[r2SCAN+SOC] hexagonal SrAlGe in P6̄m2, no. 187, (112̄0) surface, 8.6 Å thick layer: electron work function = 3.76 eV
[GGA-PBE] monoclinic Co₃NiSi₄ in P2₁, no. 4, (001) surface, 8.9 Å thick layer: ⟨d_NN⟩ = 2.314 Å, film thickness t from the outermost nuclear positions = 7.374 Å, shortest interatomic distance = 2.288 Å